Simulation summary

[DFT-r2SCAN] spinel nickel germanate, face: (1 1 1): surface energy γ of the (111) face with its energetically favored termination = 1.88 J m-2